Sc3CoCu2 (P4/mmm); MS-B86bl (remark: doubtful: it includes the strain energy of another functional's geometry); formation energy per atom -0.3 eV/atom